DFT results

Mn at the Σ7 (21-30)[0001] symmetric tilt grain boundary in hcp Ru, substituting for Ru, 1.64 solute atoms per nm² by DFT-r2SCAN → min. Mn-Ru interatomic distance, d_min 2.67 angstrom, Mn solute Bader net charge 0.82 e, increase in normal expansion over the pure, solute-free grain boundary 0.03 angstrom, μ(Mn solute) 3.92 Bohr magnetons